DFT results

[optPBE-vdW] Zn8Ir, (100) slab, approximately 8 Å thick, {110} in cubic notation, with silver replacing the outermost zinc: E_vac − E_F = 4.5 eV
[DFT-HSE06] NiTi (P21/m), (100) surface, 5.6 Å film: E_vac − E_F = 3.0 eV
[r²SCAN+SOC] BaZnAl3 (I-4m2), (100) surface, 8.9 Å film: E_vac − E_F = 3.5 eV
[r²SCAN+rVV10] (11-20) Ni2Y2Te surface (P-6m2, hexagonal), 4.0 Å thick film: E_vac − E_F = 3.9 eV
[DFT-PBEsol] (100) AlZn5Sr6 surface (Cmmm, orthorhombic), 8.1 Å thick film: E_vac − E_F = 2.9 eV
[r²SCAN+SOC] CsF2 (I4/mmm), (001) surface, 17.8 Å film: E_vac − E_F = 7.2 eV
[r²SCAN+D3(BJ)] (100) CuMoTi surface (P4/nmm, tetragonal), 6.2 Å thick film: E_vac − E_F = 3.7 eV
[DFT-PBEsol] (101) CoCeGeH surface (P4/nmm, tetragonal), 10.4 Å thick film: E_vac − E_F = 4.1 eV
[DFT-r2SCAN] V2PtS6 (C2/m, monoclinic), freestanding sheet, number of layers: 1: E_vac − E_F = 5.7 eV
[AM05] (010) Ni4PtCo2 surface (Imm2, orthorhombic), 5.2 Å thick film: E_vac − E_F = 4.7 eV
[DFT-PBEsol] (110) In2Rh3Mg surface (P4/mmm, tetragonal), 4.5 Å thick film: E_vac − E_F = 4.4 eV
[DFT-PBEsol] (100) Ru2ErSi2 surface (I4/mmm, tetragonal), 4.1 Å thick film: E_vac − E_F = 4.3 eV